DFT results

crystal & symmetry & system & theory & remark & DOS within ~0.2 eV of EF [states/eV per atom] \\
\hline
ZrVSi (100) surface & P4/nmm, #129 & thickness t = 11.1 Å & AM05 & - & 0.751 \\
Ir3Rh & I4/mmm & (100) surface, 7.6 Å film & LDA & - & 1.561 \\
TiMoN & I-4m2 & - & r²SCAN & - & 0.508 \\
TiVFe2 (110) surface & P4/mmm, #123 & thickness t = 8.1 Å & PBE & doubtful & 0.697 \\